InPS2Se2 (100) (C2, monoclinic), 11.8 Å thick layer
functional: PBEsol
surface energy: 0.30 J/m²

NiAs-type palladium monotelluride (11-20), 6.2 Å thick layer
functional: r2SCAN+rVV10
remark: doubtful: it includes the strain energy of another functional's geometry
surface energy: 0.70 J/m²

LiNaO4Se (100) (I-4, tetragonal), 13.2 Å thick layer
functional: r2SCAN+D3(BJ)
remark: doubtful: it includes the strain energy of another functional's geometry
surface energy: 0.45 J/m²

C2GaSbSc4 (11-20) (P-6m2, hexagonal), 6.6 Å thick layer
functional: MACE-MPA-0 (machine-learned potential)
surface energy: 1.19 J/m²

Br6Cs2Np (111) (Fm-3m, cubic), 6.3 Å thick layer
functional: PET-OMat-S (machine-learned potential)
surface energy: 0.03 J/m²

Al4CuNi2 (11-20) (R3m, rhombohedral), 5.5 Å thick layer
functional: EAM (force field)
surface energy: 1.32 J/m²

Hf3ZnGa3 (C2/m), (001) surface, 12.3 Å film
functional: r²SCAN
surface energy: 2.03 J/m²

Be6NiZn (11-20) (R-3m, rhombohedral), 3.7 Å thick layer
functional: HSE12
remark: doubtful: it includes the strain energy of another functional's geometry
surface energy: 1.77 J/m²